{"compound": "InAl2", "space_group": "I4/mmm", "system": "at 4 GPa", "method": "PBEsol", "remark": "doubtful", "mean Fermi velocity [10⁵ m/s]": 11.69}
{"compound": "CsCl-type MgPd", "space_group": "Pm-3m", "system": "+1% uniaxial strain along [001]", "method": "LAK", "remark": "doubtful", "mean Fermi velocity [10⁵ m/s]": 6.417}
{"compound": "ordered TiSi0.5Ge0.5", "space_group": "Pmmm, orthorhombic", "method": "PBE", "mean Fermi velocity [10⁵ m/s]": 3.707}
{"compound": "CoCu2In", "space_group": "P4/mmm, tetragonal", "method": "PBE", "mean Fermi velocity [10⁵ m/s]": 3.369}
{"compound": "AgGaSn", "space_group": "I4mm, tetragonal", "method": "LDA", "remark": "doubtful", "mean Fermi velocity [10⁵ m/s]": 10.62}
{"compound": "PtTe2", "space_group": "P-3m1, trigonal", "method": "r2SCAN+rVV10", "remark": "doubtful", "mean Fermi velocity [10⁵ m/s]": 5.259}
{"compound": "Mg2PdZn", "space_group": "P4/mmm, tetragonal", "system": "under uniaxial strain of -0.5% in the [001] direction", "method": "revTPSS", "remark": "doubtful", "mean Fermi velocity [10⁵ m/s]": 9.776}
{"compound": "ordered Zr0.5Hf0.5N", "space_group": "P-6m2, hexagonal", "system": "fixed ZrTiN2 cell", "method": "PBEsol", "remark": "doubtful", "mean Fermi velocity [10⁵ m/s]": 5.234}
{"compound": "Au3As", "space_group": "Pm-3m, cubic", "method": "PBE", "remark": "doubtful", "mean Fermi velocity [10⁵ m/s]": 9.222}
{"compound": "dhcp Al", "method": "r2SCAN", "remark": "doubtful", "mean Fermi velocity [10⁵ m/s]": 13.57}
{"compound": "TiN", "space_group": "P63/mmc, hexagonal", "method": "PBEsol", "remark": "doubtful", "mean Fermi velocity [10⁵ m/s]": 3.725}
{"compound": "Cu3Au-type PdAu3", "method": "LDA (VWN)", "mean Fermi velocity [10⁵ m/s]": 7.881}